{"compound": "hydroxylated α-Al2O3(0001) slab bearing 15.3 bridging OH per square nanometer of surface", "system": "band of the O-H stretch of OH bonded to two Al (the lower in wavenumber of 2 such; 2 modes per cell) at the reacting site before the step O-H* + HfCl4 → O-HfCl3* + HCl, 1.4 nm² cell", "method": "rev-vdW-DF2", "remark": "not checked against measurements", "integrated IR absorption intensity per cell, polarised along the surface normal [km/mol]": 13}